Calculated properties

[SCAN] tetragonal CsRbNbCl₄Br₂ (I4̄m2, no. 119), +3% [001] uniaxial strain: density of states within about 0.2 eV of the Fermi energy = 1.196 states/eV per atom
[SevenNet-l3i5 (machine-learned potential)] monoclinic CoPt₃Cu₄ (C2/m, no. 12): minimum optical phonon frequency ω_min at the Γ point (imaginary modes negative) = 51.59 cm^-1
[r²SCAN] monoclinic Ba₂CaTaO₆ (C2/m, no. 12): volume per atom = 15.4 A^3/atom
[GGA-PBEsol] arsenopyrite-type IrN₂, -0.75% equibiaxial strain in (100) (remark: doubtful: two programs disagree under PBEsol): energy difference ΔE with respect to the unstrained lattice = 3.262 meV/atom
[optB88-vdW] monoclinic Ti₂SnPtTe₈ (P2/m, no. 10): computed bandgap energy = 0.00 eV
[GGA-PBEsol] tetragonal Sr₂LiAuO₄ (P4/mmm, no. 123): incompressibility = 97 GPa
[AM05] orthorhombic ZrNb₃Si₂ (Fmm2, no. 42): density of states within about 0.2 eV of the Fermi energy = 0.669 states/eV per atom
[PBEsol+SOC] hexagonal LaGdNi₄Ga₂ (P6̄m2, no. 187): magnetic moment = 0.88 μB per atom